| formula | symmetry | functional | result |
|---|---|---|---|
| Cr$_2$KF$_6$ | P4/mmm | r2SCAN | density 3.39 g/cm³; cohesive energy 4.45 eV/atom; states at Fermi level 0.237 per eV per atom |
| Na2PbS2 | Pbcn | HSE06 | theoretical least direct gap 2.73 eV |